Calculated properties

Ga4 Ir1 Mg1 (C2/m) | r2SCAN | average volume of magnesium atoms by Bader partitioning 6.0 Å^3 | average volume of iridium atoms by Bader partitioning 23.9 Å^3 | average volume of gallium atoms by Bader partitioning 18.0 Å^3
Al3 Hf1 Rh4 (R-3m) | r2SCAN | average volume of hafnium atoms by Bader partitioning 11.8 Å^3 | average volume of rhodium atoms by Bader partitioning 21.2 Å^3 | average volume of aluminum atoms by Bader partitioning 6.0 Å^3
As2 Mn1 Pd3 (P-1) | r2SCAN | average volume of manganese atoms by Bader partitioning 10.8 Å^3 | average volume of palladium atoms by Bader partitioning 16.4 Å^3 | average volume of arsenic atoms by Bader partitioning 17.1 Å^3
Rb1 S2 (I-42d) | r2SCAN+rVV10 | average volume of rubidium atoms by Bader partitioning 28.8 Å^3 | average volume of sulfur atoms by Bader partitioning 32.2 Å^3
Al6 Ca4 O16 S1 (I-4) | r2SCAN | average volume of calcium atoms by Bader partitioning 13.5 Å^3 | average volume of aluminum atoms by Bader partitioning 3.5 Å^3 | average volume of sulfur atoms by Bader partitioning 3.6 Å^3 | average volume of oxygen atoms by Bader partitioning 19.7 Å^3
Am1 Ba2 Bi1 O6 (C2/m) | r2SCAN | average volume of barium atoms by Bader partitioning 24.1 Å^3 | average volume of bismuth atoms by Bader partitioning 16.2 Å^3 | average volume of americium atoms by Bader partitioning 14.5 Å^3 | average volume of oxygen atoms by Bader partitioning 14.8 Å^3
Fe5 Rh1 Ta6 (Immm) | r2SCAN | average volume of tantalum atoms by Bader partitioning 14.6 Å^3 | average volume of iron atoms by Bader partitioning 13.9 Å^3 | average volume of rhodium atoms by Bader partitioning 18.7 Å^3
Ag1 In1 La4 (P4/mmm) | r2SCAN | average volume of lanthanum atoms by Bader partitioning 31.5 Å^3 | average volume of silver atoms by Bader partitioning 33.2 Å^3 | average volume of indium atoms by Bader partitioning 37.2 Å^3
Hf2 Pd1 Ta1 (P4/mmm) | r2SCAN | average volume of hafnium atoms by Bader partitioning 15.6 Å^3 | average volume of tantalum atoms by Bader partitioning 22.6 Å^3 | average volume of palladium atoms by Bader partitioning 21.9 Å^3
Sc8CP3Se4 (R-3m) | r2SCAN | average volume of scandium atoms by Bader partitioning 10.7 Å^3 | average volume of carbon atoms by Bader partitioning 20.5 Å^3 | average volume of phosphorus atoms by Bader partitioning 26.7 Å^3 | average volume of selenium atoms by Bader partitioning 28.6 Å^3
CuRh2Se4 (Fd-3m) | r2SCAN | average volume of copper atoms by Bader partitioning 15.4 Å^3 | average volume of rhodium atoms by Bader partitioning 15.2 Å^3 | average volume of selenium atoms by Bader partitioning 22.7 Å^3
Mg1 O6 Pt2 Rh1 (Cmmm) | r2SCAN | average volume of magnesium atoms by Bader partitioning 5.1 Å^3 | average volume of platinum atoms by Bader partitioning 12.9 Å^3 | average volume of rhodium atoms by Bader partitioning 15.4 Å^3 | average volume of oxygen atoms by Bader partitioning 10.8 Å^3
Cu2FeInTe4 (I-4) | r2SCAN+rVV10 | average volume of copper atoms by Bader partitioning 16.8 Å^3 | average volume of iron atoms by Bader partitioning 16.0 Å^3 | average volume of indium atoms by Bader partitioning 24.0 Å^3 | average volume of tellurium atoms by Bader partitioning 37.4 Å^3
C8H3Cl3N2O2 (P-1) | r2SCAN+rVV10 | average volume of carbon atoms by Bader partitioning 8.4 Å^3 | average volume of hydrogen atoms by Bader partitioning 2.3 Å^3 | average volume of oxygen atoms by Bader partitioning 15.8 Å^3 | average volume of nitrogen atoms by Bader partitioning 18.9 Å^3 | average volume of chlorine atoms by Bader partitioning 28.1 Å^3
Ca1 Cu2 Ni1 (R3m) | r2SCAN | average volume of calcium atoms by Bader partitioning 14.9 Å^3 | average volume of nickel atoms by Bader partitioning 18.4 Å^3 | average volume of copper atoms by Bader partitioning 18.2 Å^3
C1 Li1 Pa1 Se1 (R-3m) | r2SCAN | average volume of lithium atoms by Bader partitioning 3.5 Å^3 | average volume of protactinium atoms by Bader partitioning 18.9 Å^3 | average volume of carbon atoms by Bader partitioning 15.2 Å^3 | average volume of selenium atoms by Bader partitioning 34.7 Å^3
As1 Bi2 Pt6 (C2/m) | r2SCAN | average volume of platinum atoms by Bader partitioning 18.8 Å^3 | average volume of bismuth atoms by Bader partitioning 20.3 Å^3 | average volume of arsenic atoms by Bader partitioning 13.7 Å^3
CsZnIn2Br5 (I4/mcm) | r2SCAN+rVV10 | average volume of cesium atoms by Bader partitioning 35.8 Å^3 | average volume of zinc atoms by Bader partitioning 13.6 Å^3 | average volume of indium atoms by Bader partitioning 29.5 Å^3 | average volume of bromine atoms by Bader partitioning 36.5 Å^3
NaLi8NSe3 (Pm-3m) | r2SCAN | average volume of sodium atoms by Bader partitioning 8.2 Å^3 | average volume of lithium atoms by Bader partitioning 3.6 Å^3 | average volume of nitrogen atoms by Bader partitioning 31.1 Å^3 | average volume of selenium atoms by Bader partitioning 42.1 Å^3
Ag1 Pt2 Sr6 (P-31m) | r2SCAN | average volume of strontium atoms by Bader partitioning 30.4 Å^3 | average volume of platinum atoms by Bader partitioning 53.0 Å^3 | average volume of silver atoms by Bader partitioning 70.0 Å^3
B5 Ni12 Sn1 (Immm) | r2SCAN | average volume of nickel atoms by Bader partitioning 10.3 Å^3 | average volume of tin atoms by Bader partitioning 14.6 Å^3 | average volume of boron atoms by Bader partitioning 7.0 Å^3
Na2MgSiO4 (Pna21) | r2SCAN | average volume of sodium atoms by Bader partitioning 8.8 Å^3 | average volume of magnesium atoms by Bader partitioning 5.1 Å^3 | average volume of silicon atoms by Bader partitioning 2.8 Å^3 | average volume of oxygen atoms by Bader partitioning 18.9 Å^3
Mn1 Pd1 Te6 (R-3) | r2SCAN+rVV10 | average volume of manganese atoms by Bader partitioning 12.1 Å^3 | average volume of palladium atoms by Bader partitioning 18.4 Å^3 | average volume of tellurium atoms by Bader partitioning 29.2 Å^3
BaW2O6(TeO3) (Pnma) | r2SCAN | average volume of barium atoms by Bader partitioning 23.0 Å^3 | average volume of tungsten atoms by Bader partitioning 9.1 Å^3 | average volume of tellurium atoms by Bader partitioning 17.2 Å^3 | average volume of oxygen atoms by Bader partitioning 14.7 Å^3